Computed values

We ran r2SCAN+rVV10 on Ra5MoN5 (space group C2/m, monoclinic) and found that its bulk modulus B is 32 GPa.
We ran HSE06 on MgHgSi2P4 (space group I-4) and found that its ΔE_f is -0.33 eV/atom.
We ran HSE06 on NaGaS2 (space group I-42d, tetragonal) and found that its volume per atom is 23.2 Å^3/atom.
We ran Boltzmann equation in PET-MAD, on a structure that the potential relaxed and DFT didn't on ZrS2 (space group P-3m1, trigonal) (temperature: 300) and found that its average lattice thermal conductivity at 300 K from the Boltzmann transport equation with a machine-learned potential is 10.55 W m⁻¹ K⁻¹, its maximum directional lattice thermal conductivity κ_lat at T = 300 K (BTE with MLIP force constants) is 15.29 W m⁻¹ K⁻¹, its lattice thermal conductivity along the least conductive direction at 300 K (BTE, machine-learned potential) is 1.07 W m⁻¹ K⁻¹, its MLIP-based Boltzmann-transport lattice thermal conductivity anisotropy (highest/lowest direction) at 300 K is 14.31, its average isotopically pure lattice thermal conductivity at 300 K (BTE, machine-learning potential) is 10.73 W m⁻¹ K⁻¹ and its MLIP-BTE average phonon linewidth normalized by frequency at 300 K is 3.31 %. When it is measured, the thermal conductivity is 2.22 W/(m K).